PBEsol gives NbAu in No. 123 a density of states N(E) averaged over approximately EF ± 0.2 eV of 0.867 states/eV per atom and a mean Fermi speed of 5.352 10⁵ m/s.

PET-OMAD-S (machine-learned potential) gives scandium(III) telluride in No. 70 (sheared by +3.6% between the [100] and [001] axes) an energy relative to the unstrained structure of 3.533 meV/atom and a shear stress component of 1.106 GPa.

SevenNet-l3i5 (machine-learned potential) gives HfFeCd4 in No. 216 (remark: not the ground state; without LO-TO splitting) an ω_max(Γ) of 257 cm⁻¹.

PBEsol predicts that MoRuCoAl in Pmmm has a θD from the mean sound velocity of 443.0 K.

PBEsol predicts that Ba2LaTaO6 in Pmm2 has an average volume per atom of 17.7 Å^3/atom.

PET-MAD-S 1.6 (machine-learned potential) predicts that FrRb2Ag3Sb2 in No. 166 has a polycrystalline shear modulus in the Voigt-Reuss-Hill approximation of 8.68 GPa, an E_VRH of 22.62 GPa, an elastic tensor component C11 of 29.67 GPa, an elastic tensor component C12 of 13.41 GPa, an elastic tensor component C13 of 13.69 GPa and an elastic tensor component C33 of 31.54 GPa.

SevenNet-0 (machine-learned potential) gives Ru2AgCu4 in No. 160 a softest optical mode frequency at q = 0 (negative if unstable) of 27.81 cm⁻¹.

PET-OMat-S (machine-learned potential) predicts that RbScTe2 in R-3m has a softest optical mode frequency at q = 0 (negative if unstable) of 62.25 cm⁻¹.